Simulation summary

- trigonal ordered PbS0.5Se0.5 (P3m1, no. 156): PET-MAD-S 1.6 (machine-learned potential) arithmetic mean of the Voigt and Reuss shear moduli 21.47 GPa, Young's modulus E in the Hill approximation 47.64 GPa, elastic tensor component C11 60.01 GPa, elastic tensor component C12 22.02 GPa, elastic tensor component C13 6.08 GPa, elastic tensor component C33 22.44 GPa
- Hg3Bi2S2Cl8 (C2/m): SevenNet-l3i5+D3(BJ) (machine-learned potential) arithmetic mean of the Voigt and Reuss shear moduli 9.71 GPa, Young's modulus E in the Hill approximation 26.42 GPa, Voigt-Reuss-Hill Poisson ratio ν_VRH 0.360